Within scalar-relativistic r²SCAN, an isolated neutral K–Zr atom pair (classical trajectories on the repulsive branch of the lowest potential curve found, at the stated c.m. energy) (remark: not checked against measurements) is found to have a diffusion cross section at 100 eV of 4.28 Å², a diffusion cross section at 300 eV of 2.52 Å², a diffusion cross section at 1000 eV of 1.27 Å² and a diffusion cross section at 3000 eV of 0.606 Å².
Within scalar-relativistic CCSD(T), an isolated neutral Mn–Hg atom pair (classical trajectories on the repulsive branch of the lowest potential curve found, at the stated c.m. energy) (remark: not checked against measurements) is found to have a diffusion cross section at 100 eV of 4.74 Å² and a diffusion cross section at 300 eV of 2.89 Å².
an isolated neutral Ti–Ag atom pair (classical trajectories on the repulsive branch of the lowest potential curve found, at the stated c.m. energy) was studied in scalar-relativistic MP2 (remark: not checked against measurements; less sure, as one determinant describes the pair poorly), where its diffusion cross section at 100 eV equals 4.00 Å², its diffusion cross section at 300 eV equals 2.49 Å², its diffusion cross section at 1000 eV equals 1.38 Å² and its diffusion cross section at 3000 eV equals 0.710 Å².
Within scalar-relativistic CCSD(T), an isolated pair of neutral C and Bi atoms (lowest electronic state found, classical scattering by the repulsive part of the potential, by centre-of-mass energy) (remark: not checked against measurements) is found to have a diffusion cross section at 100 eV of 3.14 Å², a diffusion cross section at 300 eV of 1.83 Å², a diffusion cross section at 1000 eV of 0.902 Å² and a diffusion cross section at 3000 eV of 0.415 Å².
Within scalar-relativistic ωB97M-V, an isolated pair of neutral Cr and Zn atoms (lowest electronic state found, classical scattering by the repulsive part of the potential, by centre-of-mass energy) (remark: not checked against measurements) is found to have a diffusion cross section at 100 eV of 3.50 Å², a diffusion cross section at 300 eV of 2.07 Å², a diffusion cross section at 1000 eV of 1.07 Å² and a diffusion cross section at 3000 eV of 0.562 Å².
an isolated neutral Li–I atom pair (classical trajectories on the repulsive branch of the lowest potential curve found, at the stated c.m. energy) was studied in scalar-relativistic r²SCAN (remark: not checked against measurements), where its diffusion cross section at 100 eV equals 2.35 Å², its diffusion cross section at 300 eV equals 1.23 Å², its diffusion cross section at 1000 eV equals 0.512 Å² and its diffusion cross section at 3000 eV equals 0.203 Å².
Within scalar-relativistic Hartree-Fock, an isolated neutral H–Mn atom pair (classical trajectories on the repulsive branch of the lowest potential curve found, at the stated c.m. energy) (remark: not checked against measurements) is found to have a diffusion cross section at 100 eV of 0.780 Å², a diffusion cross section at 300 eV of 0.355 Å², a diffusion cross section at 1000 eV of 0.119 Å² and a diffusion cross section at 3000 eV of 0.0336 Å².
an isolated neutral V–Ni atom pair (classical trajectories on the repulsive branch of the lowest potential curve found, at the stated c.m. energy) was studied in scalar-relativistic MP2 (remark: not checked against measurements; less sure, as one determinant describes the pair poorly; far from CCSD(T), as second order isn't enough), where its diffusion cross section at 100 eV equals 2.97 Å², its diffusion cross section at 300 eV equals 1.87 Å², its diffusion cross section at 1000 eV equals 1.02 Å² and its diffusion cross section at 3000 eV equals 0.531 Å².
an isolated neutral Sr–Tl atom pair (classical trajectories on the repulsive branch of the lowest potential curve found, at the stated c.m. energy) was studied in scalar-relativistic PBE0 (remark: not checked against measurements), where its diffusion cross section at 100 eV equals 5.64 Å², its diffusion cross section at 300 eV equals 3.54 Å², its diffusion cross section at 1000 eV equals 2.02 Å² and its diffusion cross section at 3000 eV equals 1.10 Å².
Within scalar-relativistic Hartree-Fock, an isolated neutral Te–W atom pair (classical trajectories on the repulsive branch of the lowest potential curve found, at the stated c.m. energy) (remark: not checked against measurements) is found to have a diffusion cross section at 100 eV of 5.93 Å², a diffusion cross section at 300 eV of 3.76 Å², a diffusion cross section at 1000 eV of 2.12 Å² and a diffusion cross section at 3000 eV of 1.19 Å².
an isolated neutral Be–S atom pair (classical trajectories on the repulsive branch of the lowest potential curve found, at the stated c.m. energy) was studied in scalar-relativistic Hartree-Fock (remark: not checked against measurements), where its diffusion cross section at 100 eV equals 1.71 Å², its diffusion cross section at 300 eV equals 0.799 Å², its diffusion cross section at 1000 eV equals 0.313 Å² and its diffusion cross section at 3000 eV equals 0.104 Å².
Within scalar-relativistic PBE0, an isolated neutral F–Ta atom pair (classical trajectories on the repulsive branch of the lowest potential curve found, at the stated c.m. energy) (remark: not checked against measurements) is found to have a diffusion cross section at 100 eV of 2.89 Å², a diffusion cross section at 300 eV of 1.81 Å², a diffusion cross section at 1000 eV of 0.963 Å² and a diffusion cross section at 3000 eV of 0.475 Å².